Simulation summary

formula & symmetry & system & method & nearest-neighbor distance of Ta at the dislocation core, charge state +1 [Å] & Löwdin charge on Ta at the dislocation core in charge state +1 [e] & distance of the lowest-energy site from the dislocation core centre, charge state +1 [Å] & excess Voronoi volume, in the undecorated dislocation core, of the lowest-energy site for defect charge +1 [%] \\
\hline
Si & Fd-3m & Ta on Si's site at the 30° Shockley partial, Burgers vector 1/6⟨112⟩, line along ⟨110⟩, glide plane (111), core structure: glide set, with its core atoms paired along the line, one defect per 15.4 Å of line & r²SCAN & 2.47 & 0.42 & 1.4 & 1.1 \\